First-principles data

compound	case	method	remark	result
InGaZnO4 (R3m) with Sn on 25% of the In sites (3.1×10²¹ cm⁻³)	crystal with Ga and Zn in separate layers, periodic array of neutral dopants, at the undoped r2SCAN lattice, no spin-orbit coupling	HSE06 on r2SCAN geometries	not checked against measurements	VBM energy of the doped crystal relative to the pristine VBM, after alignment at the host cores 0.006 eV; valence-band-edge spectral weight after doping 100 %; Sn contribution to the valence band maximum 0.1 %; EC(doped) − EC(undoped) with the host cores aligned -0.544 eV; retained spectral weight at the conduction band minimum (CBM) 96 %; fraction of the conduction band edge state on tin 9.9 %
silicon (space group Fd-3m) substitutionally doped with aluminum to 9.2×10²⁰ atoms/cm³ (1.85 atomic percent)	periodically doped with neutral impurities, r2SCAN cell parameters from before doping, excluding SOC	HSE06 on r2SCAN geometries	not checked against measurements	VBM energy of the doped crystal relative to the pristine VBM, after alignment at the host cores 0.208 eV; valence-band-edge spectral weight after doping 88 %; Al contribution to the valence band maximum 5.0 %; EC(doped) − EC(undoped) with the host cores aligned 0.063 eV; retained spectral weight at the conduction band minimum (CBM) 99 %; fraction of the conduction band edge state on aluminum 1.3 %
3C-SiC (F-43m) with P on 3.12% of the C sites (1.5×10²¹ cm⁻³)	periodic array of neutral dopants, at the undoped r2SCAN lattice, no spin-orbit coupling	HSE06 on r2SCAN geometries	not checked against measurements	VBM energy of the doped crystal relative to the pristine VBM, after alignment at the host cores -0.008 eV; valence-band-edge spectral weight after doping 97 %; P contribution to the valence band maximum 4.7 %; EC(doped) − EC(undoped) with the host cores aligned -0.148 eV; retained spectral weight at the conduction band minimum (CBM) 99 %; fraction of the conduction band edge state on phosphorus 3.0 %
Ge-substituted InAs (F-43m, As-site dopant fraction 6.25%, dopant concentration 1.1×10²¹ cm⁻³)	without spin-orbit coupling, r2SCAN+rVV10 cell size and shape kept as before doping, periodically spaced neutral dopants	r²SCAN	not checked against measurements	VBM energy of the doped crystal relative to the pristine VBM, after alignment at the host cores 0.186 eV; valence-band-edge spectral weight after doping 92 %; Ge contribution to the valence band maximum 9.8 %; EC(doped) − EC(undoped) with the host cores aligned 0.149 eV; retained spectral weight at the conduction band minimum (CBM) 98 %; fraction of the conduction band edge state on germanium 2.9 %
Bi-doped SiGe (F-43m, 2.2×10²⁰ cm⁻³, 0.926% of Si sites substituted)	ordered alloy, neutral dopants in a periodic supercell, undoped r2SCAN lattice parameters, without SOC	LAK on r2SCAN geometries	not checked against measurements	VBM energy of the doped crystal relative to the pristine VBM, after alignment at the host cores -0.008 eV; valence-band-edge spectral weight after doping 100 %; Bi contribution to the valence band maximum 0.7 %; EC(doped) − EC(undoped) with the host cores aligned -0.031 eV; retained spectral weight at the conduction band minimum (CBM) 95 %; fraction of the conduction band edge state on bismuth 2.7 %
Si3Ge (space group P-4m2) with 12.5% of the Ge atoms replaced by Ga (1.5×10²¹ cm⁻³)	ordered alloy, neutral dopants in a periodic supercell, undoped r2SCAN lattice parameters, without SOC	r²SCAN	not checked against measurements	VBM energy of the doped crystal relative to the pristine VBM, after alignment at the host cores 0.191 eV; valence-band-edge spectral weight after doping 95 %; Ga contribution to the valence band maximum 7.3 %; EC(doped) − EC(undoped) with the host cores aligned 0.128 eV; retained spectral weight at the conduction band minimum (CBM) 96 %; fraction of the conduction band edge state on gallium 3.7 %
germanium (space group Fd-3m) substitutionally doped with bismuth to 3.4×10²⁰ atoms/cm³ (0.781 atomic percent)	periodically doped with neutral impurities, r2SCAN cell parameters from before doping, excluding SOC, CB edge read at the L point	TASK on r2SCAN geometries	not checked against measurements	VBM energy of the doped crystal relative to the pristine VBM, after alignment at the host cores -0.020 eV; valence-band-edge spectral weight after doping 100 %; Bi contribution to the valence band maximum 1.1 %; EC(doped) − EC(undoped) with the host cores aligned -0.055 eV; retained spectral weight at the conduction band minimum (CBM) 95 %; fraction of the conduction band edge state on bismuth 1.9 %
β-Ga2O3 (C2/m) with substitutional Sc_Ga at a concentration of 1.6×10²¹ cm⁻³ (4.17% of Ga sites)	neutral impurity under periodic boundary conditions, site surrounded by 6 O, site-symmetry group m (Cs), cell held at the undoped r2SCAN lattice, without spin-orbit coupling	r²SCAN	not checked against measurements	VBM energy of the doped crystal relative to the pristine VBM, after alignment at the host cores -0.018 eV; valence-band-edge spectral weight after doping 99 %; Sc contribution to the valence band maximum 0.1 %; EC(doped) − EC(undoped) with the host cores aligned 0.142 eV; retained spectral weight at the conduction band minimum (CBM) 96 %; fraction of the conduction band edge state on scandium 0.7 %
InGaZnO4 (R3m) containing 1.4×10²¹ cm⁻³ of Si_Ga defects (11.1% of Ga sites)	host crystal with unmixed Ga and Zn layers at its undoped r2SCAN lattice constants, regularly spaced neutral dopants, without spin-orbit effects	HSE06 on r2SCAN geometries	not checked against measurements	VBM energy of the doped crystal relative to the pristine VBM, after alignment at the host cores -0.069 eV; valence-band-edge spectral weight after doping 96 %; Si contribution to the valence band maximum 0.1 %; EC(doped) − EC(undoped) with the host cores aligned -0.200 eV; retained spectral weight at the conduction band minimum (CBM) 99 %; fraction of the conduction band edge state on silicon 1.4 %
germanium (space group Fd-3m) substitutionally doped with boron to 8.1×10²⁰ atoms/cm³ (1.85 atomic percent)	periodically doped with neutral impurities, r2SCAN cell parameters from before doping, excluding SOC, CB edge read at the L point	HSE06 on r2SCAN geometries	not checked against measurements	VBM energy of the doped crystal relative to the pristine VBM, after alignment at the host cores 0.089 eV; valence-band-edge spectral weight after doping 99 %; B contribution to the valence band maximum 1.4 %; EC(doped) − EC(undoped) with the host cores aligned 0.027 eV; retained spectral weight at the conduction band minimum (CBM) 99 %; fraction of the conduction band edge state on boron 1.5 %
GaAs (F-43m) with O on 3.7% of the As sites (8.1×10²⁰ cm⁻³)	periodic array of neutral dopants, at the undoped r2SCAN lattice, no spin-orbit coupling	HSE06 on r2SCAN geometries	not checked against measurements; its carriers are neither clearly free nor bound	VBM energy of the doped crystal relative to the pristine VBM, after alignment at the host cores -0.074 eV; valence-band-edge spectral weight after doping 92 %; O contribution to the valence band maximum 0.9 %
Ge-doped GaAs (F-43m, 6.9×10²⁰ cm⁻³, 3.12% of As sites substituted)	periodically doped with neutral impurities, r2SCAN cell parameters from before doping, excluding SOC	r²SCAN	not checked against measurements	VBM energy of the doped crystal relative to the pristine VBM, after alignment at the host cores 0.118 eV; valence-band-edge spectral weight after doping 95 %; Ge contribution to the valence band maximum 5.8 %; EC(doped) − EC(undoped) with the host cores aligned 0.073 eV; retained spectral weight at the conduction band minimum (CBM) 96 %; fraction of the conduction band edge state on germanium 0.9 %
heavily tellurium-doped 4H-SiC (P6_3mc) with 0.781% silicon-site substitution (3.8×10²⁰ cm⁻³)	periodic neutral impurity centers of 3m symmetry, hexagonal site with a first shell of 4 C, pristine r2SCAN lattice vectors, non-SOC calculation	LAK on r2SCAN geometries	not checked against measurements; another form is close in energy, and other methods may prefer it	VBM energy of the doped crystal relative to the pristine VBM, after alignment at the host cores -0.014 eV; valence-band-edge spectral weight after doping 99 %; Te contribution to the valence band maximum 0.2 %; EC(doped) − EC(undoped) with the host cores aligned -0.006 eV; retained spectral weight at the conduction band minimum (CBM) 91 %; fraction of the conduction band edge state on tellurium 1.9 %
SnO2 (tetragonal, P42/mnm) with 6.25% Ge occupancy of the Sn site (1.7×10²¹ cm⁻³)	periodically doped with neutral impurities, r2SCAN cell parameters from before doping, excluding SOC	HSE06 on r2SCAN geometries	not checked against measurements	VBM energy of the doped crystal relative to the pristine VBM, after alignment at the host cores 0.080 eV; valence-band-edge spectral weight after doping 97 %; Ge contribution to the valence band maximum 0.0 %; EC(doped) − EC(undoped) with the host cores aligned -0.116 eV; retained spectral weight at the conduction band minimum (CBM) 99 %; fraction of the conduction band edge state on germanium 4.3 %
4H-SiC (P63mc) with B on 1.56% of the Si sites (7.6×10²⁰ cm⁻³)	periodic array of neutral dopants, site beside 4 C (hexagonal), at the undoped r2SCAN lattice, site symmetry 3m, no spin-orbit coupling	HSE06 on r2SCAN geometries	not checked against measurements; another form is close in energy, and other methods may prefer it	VBM energy of the doped crystal relative to the pristine VBM, after alignment at the host cores 0.144 eV; valence-band-edge spectral weight after doping 94 %; B contribution to the valence band maximum 1.2 %; EC(doped) − EC(undoped) with the host cores aligned 0.066 eV; retained spectral weight at the conduction band minimum (CBM) 99 %; fraction of the conduction band edge state on boron 0.1 %
arsenic-doped 2H-MoTe2 (P63/mmc) at a doping level of 5.4×10²⁰ atoms/cm³ (2.08% Te-site substitution)	layered bulk, neutral dopants in a periodic supercell, undoped r2SCAN+rVV10 lattice parameters, without SOC	LAK on r2SCAN+rVV10 geometries	not checked against measurements	VBM energy of the doped crystal relative to the pristine VBM, after alignment at the host cores 0.132 eV; valence-band-edge spectral weight after doping 77 %; As contribution to the valence band maximum 5.4 %; Ev(minority spin) − Ev(majority spin) 0.087 eV; EC(doped) − EC(undoped) with the host cores aligned 0.030 eV; retained spectral weight at the conduction band minimum (CBM) 98 %